Simulation summary

- Cl in place of one Si atom in the top plane of the Si/Ti-terminated C54-TiSi2(131) surface, axes a < b < c, Cl relaxes off the site: rev-vdW-DF2 Δz of Cl from the topmost clean-surface atoms (positive outward) 1.51 Å, off-center displacement of Cl 2.17 Å, r(Cl–nearest Ti) 2.41 Å, q_Bader(Cl) -0.67 e, maximum host-atom displacement 0.14 Å